Calculated properties

| Compound | Space group | Method | Remark | Result | measured |
|---|---|---|---|---|---|
| HgSnSe2 | No. 186 | LDA | - | C44 7.58 GPa; Poisson's ratio ν_H in the Hill approximation 0.381 | - |
| PbAg2GeCl6 | No. 146 | MACE-MPA-0 (machine-learned potential) | - | C44 4.06 GPa; Poisson's ratio ν_H in the Hill approximation 0.352; longitudinal wave speed c_L in a polycrystal 2.171 km/s; polycrystalline shear wave velocity 1.038 km/s; elastic Debye temperature θ_D 113.2 K | - |
| PtKF6 | No. 148 | SevenNet-l3i5 (machine-learned potential) | - | C44 6.39 GPa; Poisson's ratio ν_H in the Hill approximation 0.289; longitudinal wave speed c_L in a polycrystal 2.323 km/s; polycrystalline shear wave velocity 1.266 km/s; elastic Debye temperature θ_D 168.9 K | - |
| Sn4NiIr | No. 123 | PET-OMat-S (machine-learned potential) | - | C44 30.79 GPa; Poisson's ratio ν_H in the Hill approximation 0.331; longitudinal wave speed c_L in a polycrystal 3.804 km/s; polycrystalline shear wave velocity 1.913 km/s; elastic Debye temperature θ_D 229.9 K | - |
| K2SeI4 | I4/mmm | PET-MAD-S 1.6+D3(BJ) (machine-learned potential) | - | C44 5.26 GPa; Poisson's ratio ν_H in the Hill approximation 0.257; longitudinal wave speed c_L in a polycrystal 2.294 km/s; polycrystalline shear wave velocity 1.311 km/s; elastic Debye temperature θ_D 125.7 K | - |
| MgLaPd2Ge | I-4m2 | MACE-MPA-0 (machine-learned potential) | - | C44 22.28 GPa; Poisson's ratio ν_H in the Hill approximation 0.411; longitudinal wave speed c_L in a polycrystal 3.612 km/s; polycrystalline shear wave velocity 1.402 km/s; elastic Debye temperature θ_D 172.6 K | - |
| PdBaP | No. 194 | r2SCAN | - | C44 29.66 GPa; Poisson's ratio ν_H in the Hill approximation 0.319; longitudinal wave speed c_L in a polycrystal 4.256 km/s; polycrystalline shear wave velocity 2.195 km/s; elastic Debye temperature θ_D 252.3 K | - |
| Ga2PdRu | No. 225 | HISS | - | C44 85.22 GPa; Poisson's ratio ν_H in the Hill approximation 0.344; longitudinal wave speed c_L in a polycrystal 5.353 km/s; polycrystalline shear wave velocity 2.610 km/s; elastic Debye temperature θ_D 365.4 K | - |
| VAg3Te4 | No. 215 | PBEsol | - | C44 6.68 GPa; Poisson's ratio ν_H in the Hill approximation 0.323; longitudinal wave speed c_L in a polycrystal 2.356 km/s; polycrystalline shear wave velocity 1.204 km/s; elastic Debye temperature θ_D 128.0 K | - |
| Ta3S2 | No. 139 | HSE06+D3(BJ) | - | C44 62.91 GPa; Poisson's ratio ν_H in the Hill approximation 0.273 | - |
| TiTa2W3 | P4/mmm | EAM (force field) | - | C44 120.7 GPa; Poisson's ratio ν_H in the Hill approximation 0.306; longitudinal wave speed c_L in a polycrystal 4.770 km/s; polycrystalline shear wave velocity 2.520 km/s; elastic Debye temperature θ_D 327.9 K | - |
| Nb3Ti3C4N2 | No. 99 | PET-OMAD-S (machine-learned potential) | - | C44 120.3 GPa; Poisson's ratio ν_H in the Hill approximation 0.258; longitudinal wave speed c_L in a polycrystal 8.421 km/s; polycrystalline shear wave velocity 4.810 km/s; elastic Debye temperature θ_D 730.6 K | - |
| Pt3BaB2 | No. 191 | PET-MAD-S 1.6 (machine-learned potential) | - | C44 61.71 GPa; Poisson's ratio ν_H in the Hill approximation 0.336; longitudinal wave speed c_L in a polycrystal 4.301 km/s; polycrystalline shear wave velocity 2.138 km/s; elastic Debye temperature θ_D 287.8 K | - |
| Zn2Ti | No. 189 | SevenNet-0 (machine-learned potential) | - | C44 37.03 GPa; Poisson's ratio ν_H in the Hill approximation 0.364; longitudinal wave speed c_L in a polycrystal 4.728 km/s; polycrystalline shear wave velocity 2.188 km/s; elastic Debye temperature θ_D 297.7 K | - |
| cinnabar (HgS) | - | r2SCAN | - | C44 15.09 GPa; Poisson's ratio ν_H in the Hill approximation 0.237; longitudinal wave speed c_L in a polycrystal 2.071 km/s; polycrystalline shear wave velocity 1.215 km/s; elastic Debye temperature θ_D 136.4 K | C44 = 21.4 GPa (cinnabar, single crystal), longitudinal speed of sound = 2.4 km/s (cinnabar), transverse speed of sound = 1.27 km/s (cinnabar); HgS (phase not stated): Debye temperature = 152 K (calorimetric, extrapolated to 0 K) |
| Pt4Cu | I4/mmm | EAM (force field) | - | C44 89.14 GPa; Poisson's ratio ν_H in the Hill approximation 0.375; longitudinal wave speed c_L in a polycrystal 4.096 km/s; polycrystalline shear wave velocity 1.830 km/s; elastic Debye temperature θ_D 254.0 K | - |
| AlPdBaSi2 | No. 107 | PET-OMAD-S (machine-learned potential) | - | C44 48.23 GPa; Poisson's ratio ν_H in the Hill approximation 0.284; longitudinal wave speed c_L in a polycrystal 4.870 km/s; polycrystalline shear wave velocity 2.674 km/s; elastic Debye temperature θ_D 325.8 K | - |
| Al2Ni2VTa | No. 115 | MACE-MPA-0 (machine-learned potential) | - | C44 43.26 GPa; Poisson's ratio ν_H in the Hill approximation 0.337; longitudinal wave speed c_L in a polycrystal 5.374 km/s; polycrystalline shear wave velocity 2.664 km/s; elastic Debye temperature θ_D 357.9 K | - |
| AlIn4P2Sb3 | No. 160 | PBEsol | - | C44 21.56 GPa; Poisson's ratio ν_H in the Hill approximation 0.299; empirically estimated Vickers hardness 3.632 GPa; longitudinal wave speed c_L in a polycrystal 4.048 km/s; polycrystalline shear wave velocity 2.169 km/s; elastic Debye temperature θ_D 232.9 K | - |
| Mg2CdZnTe4 | I-42m | PET-OMAD-S+D3(BJ) (machine-learned potential) | - | C44 17.74 GPa; Poisson's ratio ν_H in the Hill approximation 0.361; longitudinal wave speed c_L in a polycrystal 3.509 km/s; polycrystalline shear wave velocity 1.635 km/s; elastic Debye temperature θ_D 174.6 K | - |
| Zr5Hg | P4/mmm | MACE-MPA-0 (machine-learned potential) | - | C44 48.11 GPa; Poisson's ratio ν_H in the Hill approximation 0.366; longitudinal wave speed c_L in a polycrystal 4.017 km/s; polycrystalline shear wave velocity 1.849 km/s; elastic Debye temperature θ_D 218.7 K | - |
| MnSiAl | No. 131 | SevenNet-l3i5 (machine-learned potential) | - | C44 39.60 GPa; Poisson's ratio ν_H in the Hill approximation 0.360; longitudinal wave speed c_L in a polycrystal 7.313 km/s; polycrystalline shear wave velocity 3.424 km/s; elastic Debye temperature θ_D 466.1 K | - |
| In2LaNaCl6 | No. 146 | PET-MAD-S 1.6 (machine-learned potential) | - | C44 8.06 GPa; Poisson's ratio ν_H in the Hill approximation 0.307; longitudinal wave speed c_L in a polycrystal 2.712 km/s; polycrystalline shear wave velocity 1.432 km/s; elastic Debye temperature θ_D 150.2 K | - |
| SnAgPdHf | No. 216 | HISS | - | C44 69.49 GPa; Poisson's ratio ν_H in the Hill approximation 0.417 | - |
| CuHf2H2 | No. 139 | SevenNet-0 (machine-learned potential) | doubtful: it relaxed to a cell whose proportions differ from the given one's by over 8% | C44 33.39 GPa; Poisson's ratio ν_H in the Hill approximation 0.417; longitudinal wave speed c_L in a polycrystal 3.547 km/s; polycrystalline shear wave velocity 1.340 km/s; elastic Debye temperature θ_D 197.2 K | - |
| Sn2TiBa3O9 | No. 164 | PET-MAD-S 1.6 (machine-learned potential) | - | C44 105.5 GPa; Poisson's ratio ν_H in the Hill approximation 0.226; longitudinal wave speed c_L in a polycrystal 6.663 km/s; polycrystalline shear wave velocity 3.966 km/s; elastic Debye temperature θ_D 547.0 K | - |
| Li2CsTeBr | No. 107 | PET-OMAD-S (machine-learned potential) | - | C44 4.87 GPa; Poisson's ratio ν_H in the Hill approximation 0.261; longitudinal wave speed c_L in a polycrystal 2.487 km/s; polycrystalline shear wave velocity 1.413 km/s; elastic Debye temperature θ_D 150.9 K | - |
| Mg2RuSc2 | No. 139 | PET-OMat-S (machine-learned potential) | - | C44 45.49 GPa; Poisson's ratio ν_H in the Hill approximation 0.253; longitudinal wave speed c_L in a polycrystal 5.228 km/s; polycrystalline shear wave velocity 3.005 km/s; elastic Debye temperature θ_D 360.8 K | - |
| AlNiPdBa | No. 160 | MACE-MPA-0 (machine-learned potential) | - | C44 15.30 GPa; Poisson's ratio ν_H in the Hill approximation 0.282; longitudinal wave speed c_L in a polycrystal 3.735 km/s; polycrystalline shear wave velocity 2.059 km/s; elastic Debye temperature θ_D 238.8 K | - |
| CdPdYGe2 | No. 119 | MACE-MPA-0 (machine-learned potential) | - | C44 22.53 GPa; Poisson's ratio ν_H in the Hill approximation 0.358; longitudinal wave speed c_L in a polycrystal 4.083 km/s; polycrystalline shear wave velocity 1.917 km/s; elastic Debye temperature θ_D 237.6 K | - |
| GaIn3AsSb3 | No. 160 | MACE-MPA-0 (machine-learned potential) | - | C44 17.13 GPa; Poisson's ratio ν_H in the Hill approximation 0.309; empirically estimated Vickers hardness 2.953 GPa; longitudinal wave speed c_L in a polycrystal 3.627 km/s; polycrystalline shear wave velocity 1.906 km/s; elastic Debye temperature θ_D 197.9 K | - |
| Al2Ga2In3As7 | No. 119 | PET-MAD-S 1.6+D3(BJ) (machine-learned potential) | - | C44 44.11 GPa; Poisson's ratio ν_H in the Hill approximation 0.277; empirically estimated Vickers hardness 5.053 GPa; longitudinal wave speed c_L in a polycrystal 4.618 km/s; polycrystalline shear wave velocity 2.565 km/s; elastic Debye temperature θ_D 291.8 K | - |